Computed values

compound, symmetry, system, method, surface formation energy [J m⁻²]
MoMn2P12, C2/c, "(10-1) surface, no spin", r2SCAN, 1.18